Calculated properties

Q: What does transition-state theory on HSE06-D3(BJ)//r2SCAN+rVV10 give for the reaction SiH2Cl2(g) → SiHCl2* + H* (dissociative adsorption) at the two atoms of one dimer (bare Si and bare Si) on clean Si(001)-(2×1) with one Ge atom in the nearest equivalent top-layer site not bonded to the reaction site (2.36 nm² cell) (remark: r2SCAN+rVV10 missed its lab check on barriers)?
A: The log10 of the rate constant of crossing the barrier in s⁻¹ (from the adsorbed state, 800 °C) is 10.7 and the log10 of the rate constant of crossing the barrier in s⁻¹ (from the adsorbed state, 1000 °C) is 10.9.

Q: What does transition-state theory on rev-vdW-DF2//r2SCAN+rVV10 give for the reaction Mo(CO)6 → Mo(CO)5* + CO* at a full inhibitor layer of hexafluoroacetylacetone (enol) (bound by Hhfac → C5HO2F6* + ½ H2; 2.0 per nm²) on W (110), bare (1.48 nm² cell, gas at 10 Pa) (remark: not checked against measurements; from a constrained structure, not a true saddle; the inhibitors move aside, over an unknown barrier; the top may be a constrained point on the way into the layer; with estimated vibrations)?
A: The Arrhenius activation energy of the reaction from the adsorbed state (250 °C) is 0.91 eV, the log10 of the rate constant of the reaction from the adsorbed state in s⁻¹ (250 °C) is 4.7, the log10 of the reverse rate constant in s⁻¹ (250 °C) is 3.1 and the log10 of the forward rate per site in s⁻¹, ignoring the reverse reaction (250 °C) is -5.6.

Q: What does HSE06 on r2SCAN geometries give for an In atom (bonded to 5 O and 1 H; to 5 O without the defect; 2.26 Å from the defect) at an O vacancy holding two H (charge 0; as two H on metals; the missing O was bonded to 4 In; nearest metals In at 2.1 Å, In at 2.2 Å, In at 2.6 Å, In at 2.6 Å and In at 3.3 Å) in amorphous In-Ga-Zn oxide (In:Ga:Zn = 4:2:3) (remark: such values missed their lab check, which had only other elements; a learned potential made the glass)?
A: The quadrupole coupling C_Q of ¹¹⁵In is -385 MHz.

Task: estimate the DFT-PBEsol result for perovskite BaTiO3 ((001) film clamped to the lattice of SrRuO3, space group P4mm) (remark: not checked against measurements).
Answer: calculated band gap 1.87 eV

Q: What does scalar-relativistic PBE0 give for an isolated pair of neutral Ir and Pt atoms (lowest electronic state found, relative to the separate atoms) (remark: not checked against measurements; lacks spin-orbit coupling, which matters here)?
A: The interaction energy (1.8 Å apart) is 2.567 eV, the interaction energy (2 Å apart) is -1.810 eV and the interaction energy (2.2 Å apart) is -3.004 eV.

Q: What does DFT-r2SCAN give for an Sb-atom interstitial in amorphous SiCN:H film material with hydrogen concentration of 39 at.% (charge 0, mean over cells' lowest sites) (remark: the glass is a bond-switching model)?
A: The Bader charge of Sb is 0.31 e and the net spin moment is 1 μB.

Task: estimate the rev-vdW-DF2//r2SCAN+rVV10 result for the ligand transfer F* + AlCl(CH3)2 → Cl* + AlF(CH3)2, which hands Cl to a top Al atom (originally bonded to 3 O and 3 F; already with 2 Cl in place of as many F) on fluorinated α-Al2O3(0001) with 15.3 F/nm² (1.37 nm² cell) (remark: not checked against measurements; a surface atom is also pulled from its site).
Answer: reaction energy (from the separated reactants to the adsorbed products, before desorption) -0.10 eV

Task: estimate the r2SCAN+rVV10 result for the reaction HfCp(NMe2)3 → C11H22HfN3* + H* (by C-H scission; HfCp(NMe2)3 = (cyclopentadienyl)tris(dimethylamido)hafnium) at a full inhibitor layer of acetic acid (bound by AcOH → C2H3O2* + ½ H2; 6.7 per nm²), less one molecule per cell, on bare Cu(111) (1.48 nm² cell) (remark: an unconfirmed saddle).
Answer: reacting C-H distance at the transition state 1.85 Å, reacting H-Cu distance at the transition state 1.88 Å and reacting C-Cu distance at the transition state 3.16 Å

Task: estimate the ωB97X-D3(BJ) result for the reactant complex of the gas-phase reaction Al(CH3)3 + cyclo[OSiH2OSiH2OSiH2] → Al(OSiH2OSiH2OSiH2CH3)(CH3)2 (singlet; second reactant: a molecular model of a siloxane ring of three Si; surface modeled: silica).
Answer: Al-C distance (bond that the reaction breaks) 1.98 Å, Al-C Mayer bond order (bond that the reaction breaks) 1.00, Si-O distance (bond that the reaction breaks) 1.68 Å, Si-O Mayer bond order (bond that the reaction breaks) 0.93, Al-O distance (bond that the reaction forms) 2.03 Å and Al-O Mayer bond order (bond that the reaction forms) 0.35

Q: What does r2SCAN+rVV10 give for an isolated cobalt adatom at a B step on Co(0001) (remark: this method missed its lab check on barriers)?
A: The hopping barrier on the upper terrace is 0.034 eV, the hopping barrier along the step's foot is 0.291 eV, the barrier for descending the step by a hop, from its upper edge is 0.846 eV, the Ehrlich-Schwoebel barrier by a hop (descent saddle less terrace saddle) is 0.843 eV, the barrier for descending the step by exchange, from its upper edge is 0.127 eV and the Ehrlich-Schwoebel barrier by exchange (descent saddle less terrace saddle) is 0.124 eV.

Q: What does LAK on r2SCAN geometries give for an O atom (neighbours Ga at 1.87 Å (which has 4 O), Zn at 2.04 Å (4 O), In at 2.25 Å (6 O), In at 2.25 Å (5 O); 3.89 Å from the defect) at an O vacancy holding one H (charge -1; as H on metal; the missing O was bonded to 2 In and 2 Zn; nearest metals Zn at 2.1 Å, In at 2.2 Å, In at 2.3 Å, Zn at 2.3 Å and Ga at 3.4 Å) in amorphous InGaZnO4 with a low mass density of 5.24 g cm⁻³ (remark: such values missed their lab check; a learned potential made the glass; it may ionize in a larger cell; metals trap two of the electrons, and in HSE06 such forms are almost never as stable as charge +1)?
A: The quadrupole coupling C_Q of ¹⁷O is -1.43 MHz and the field-gradient asymmetry η is 0.52.

Task: estimate the RPBE//rev-vdW-DF2 result for CF3C(O)CCO adsorbed on Ir(211) (remark: the same calculation in rev-vdW-DF2 missed its lab check).
Answer: formation energy (against H2O(g), CH4(g), HF(g) and H2(g)) 8.38 eV